Computed values

## Zr4Rh7Ga6 (Im-3m)
r2SCAN meta-GGA results
interband ε<sub>2</sub> at 3 eV: 15
interband ε<sub>2</sub> at 5 eV: 9.9

## orthorhombic BaYPd<sub>2</sub>In<sub>4</sub> (#38)
r2SCAN meta-GGA results
average atomic basin volume of barium from Bader analysis: 25.2 Å^3
average atomic basin volume of yttrium from Bader analysis: 18.3 Å^3
average atomic basin volume of palladium from Bader analysis: 24.0 Å^3
average atomic basin volume of indium from Bader analysis: 25.4 Å^3

## monoclinic CsAgTc<sub>2</sub>O<sub>8</sub> (#12)
r2SCAN meta-GGA results
Bader partial charge averaged over Cs sites: 0.94 e
Bader partial charge averaged over Ag sites: 0.84 e
Bader partial charge averaged over Tc sites: 2.57 e
Bader partial charge averaged over O sites: -0.86 e

## Ce2UP3 (P-3m1)
r²SCAN+rVV10 results
formation energy: -1.58 eV per atom

## Pt5Zn2Ga (Pbam)
r2SCAN meta-GGA results
DOS at E<sub>F</sub>: 0.40 per eV per atom

## orthorhombic Ni<sub>3</sub>Cu<sub>3</sub>Zn<sub>2</sub> (#47)
r2SCAN meta-GGA results
C44: 113 GPa
C55: 117 GPa
C66: 99.9 GPa

## monoclinic NaGeCl<sub>3</sub> (#14)
HSE06 hybrid DFT results
calculated minimum vertical gap between the valence and conduction bands: 4.40 eV
calculated band gap with SOC: 4.29 eV

## V3W2Mo (Cmmm)
r2SCAN meta-GGA results
N(E<sub>F</sub>) with SOC: 0.91 per eV per atom

## Mg6Rh5Cu (Immm)
r2SCAN meta-GGA results
reflectance (λ = 450 nm): 56 %
reflectance (λ = 550 nm): 62 %
reflectance (λ = 633 nm): 63 %
reflectance (λ = 650 nm): 63 %

## rhombohedral Zr<sub>2</sub>WMn<sub>3</sub> (#166)
r2SCAN meta-GGA results
size of the spin moment per zirconium atom with spin-orbit interaction included: 0.59 Bohr magnetons
size of the spin moment per tungsten atom with spin-orbit interaction included: 0.56 Bohr magnetons
size of the spin moment per manganese atom with spin-orbit interaction included: 2.29 Bohr magnetons
net spin moment μ<sub>S</sub> from a spin-orbit calculation: 4.07 μB per formula unit

## tetragonal LiCrF<sub>4</sub> (#109)
r²SCAN+U results
formation energy: -3.11 eV per atom

## orthorhombic Y<sub>3</sub>Ga<sub>2</sub>Al (#62)
r2SCAN meta-GGA results
Bader partial charge averaged over Y sites: 1.49 e
Bader partial charge averaged over Ga sites: -2.17 e
Bader partial charge averaged over Al sites: -0.11 e

## trigonal Y<sub>2</sub>PI<sub>2</sub> (#164)
r²SCAN+rVV10 results
L* value: 54
CIELAB a*: -5
CIELAB b*: -16
CIELAB chroma: 16

## tetragonal CaY<sub>3</sub>Ru<sub>2</sub> (#123)
r2SCAN meta-GGA results
average atomic basin volume of calcium from Bader analysis: 22.2 Å^3
average atomic basin volume of yttrium from Bader analysis: 21.0 Å^3
average atomic basin volume of ruthenium from Bader analysis: 30.0 Å^3

## monoclinic Tl<sub>2</sub>CaPaS<sub>4</sub> (#10)
r²SCAN+rVV10 results
V/N: 26.4 Å3/atom

## rhombohedral CuInTe<sub>2</sub> (#160)
r²SCAN+rVV10 results
interband ε<sub>2</sub> at 0.5 eV: 3.8
interband ε<sub>2</sub> at 0.75 eV: 2.6
interband ε<sub>2</sub> at 1 eV: 3.7
interband ε<sub>2</sub> at 1.25 eV: 6.3
interband ε<sub>2</sub> at 1.5 eV: 8.9
interband ε<sub>2</sub> at 2 eV: 5.4

## monoclinic ZrSe<sub>2</sub>S (#11)
r²SCAN+rVV10 shifted to the HSE06 gap results
calculated excess of the optical onset over the energy gap: 0.38 eV
direct optical absorption onset E<sub>onset</sub> at 10 μm⁻¹: 2.52 eV
linear absorption coefficient (direct transitions, 589 nm): 5.0 per μm
maximum theoretical PV efficiency for a 0.5-micrometer-thick absorber (direct absorption only): 21.2 %

## V2Rh2Pd (P4/mbm)
r2SCAN meta-GGA results
N_3d(E<sub>F</sub>) of V in states/(eV·V atom): 1.10
N_4d(E<sub>F</sub>) of Rh in states/(eV·Rh atom): 0.32
N_4d(E<sub>F</sub>) of Pd in states/(eV·Pd atom): 0.33

## monoclinic Sr<sub>2</sub>YMoO<sub>6</sub> (#12)
r²SCAN+U results
bulk modulus B: 146 GPa

## orthorhombic ScCuB<sub>4</sub> (#55)
r2SCAN meta-GGA results
DOS at E<sub>F</sub>: 0.31 per eV per atom

## monoclinic Tl<sub>2</sub>Mn<sub>2</sub>SnS<sub>6</sub> (#12)
r2SCAN meta-GGA results
magnetization M: 0.73 μB per atom

## monoclinic Sc<sub>4</sub>Zn<sub>2</sub>Al<sub>5</sub> (#10)
r2SCAN meta-GGA results
occupation n_3d per Sc atom: 2.0
occupied Sc 3d band center relative to the Fermi level: -1.61 eV
occupation n_3d per Zn atom: 9.9
occupied Zn 3d band center relative to the Fermi level: -7.47 eV
occupation n_3p per Al atom: 2.5
occupied Al 3p band center relative to the Fermi level: -2.69 eV

## trigonal Mg<sub>3</sub>Pt<sub>2</sub>Zn<sub>4</sub> (#164)
r2SCAN meta-GGA results
interband ε<sub>2</sub> at 0.5 eV: 82
interband ε<sub>2</sub> at 0.75 eV: 61
interband ε<sub>2</sub> at 1 eV: 28
interband ε<sub>2</sub> at 1.25 eV: 12
interband ε<sub>2</sub> at 1.5 eV: 7.1
interband ε<sub>2</sub> at 2 eV: 4.2

## monoclinic Tl<sub>2</sub>Cr<sub>3</sub>Se<sub>6</sub> (#12)
r2SCAN meta-GGA results
net magnetization: 0.36 T
spin polarization of the density of states at the Fermi level: 68 %